crystal & case & theory & remark & segregation energy ΔE$_{seg}$ with respect to the slab's middle layers (negative values favour segregation) [eV per Ti] \\
\hline
a free-standing (101) film of 6 cation layers cut from tetragonal (P42/nmc) ZrO2 & indexed on a 3.6 × 3.6 × 5.2 Å cell, with 2 H2O taken up on each face, doped with 1 Ti for Zr per 45 Å² cell, dopants in the second cation layer & LDA on r2SCAN+rVV10 geometries & the same calculation in r2SCAN+rVV10 missed its lab check & -0.577 \\